r2SCAN run on tetragonal Ba2ScO3F in I4mm finished: formation energy = -3.54 eV per atom
r2SCAN run on tetragonal Ti3In4 in P4/mbm (remark: the magnetic order is undecided) finished: magnetic moment = 0.00 μB per atom
r2SCAN run on tetragonal RaMnGaN4 in I-4 finished: formation energy = -0.23 eV per atom
r2SCAN run on monoclinic KNbB2O6 in Cm (remark: without LO-TO splitting) finished: highest zone-center phonon = 1362 cm⁻¹
r2SCAN run on orthorhombic ScMnB2 in Pnma finished: largest atomic moment = 2.24 μB, magnetisation = 0.00 T, size of the spin polarisation at Fermi level = 0.0 %, lead of parallel spins over the best other order = -31.7 meV per magnetic atom
r2SCAN run on SrCaIBr3 in P21 finished: density = 4.04 g/cm³, energy above competing phases = 29 meV/atom, cohesive energy = 3.75 eV/atom
HSE06 run on monoclinic NaSbS2 finished: formation energy = -0.74 eV per atom
r2SCAN run on orthorhombic Li2Hg2AlP3 in Imm2 finished: formation energy = -0.42 eV per atom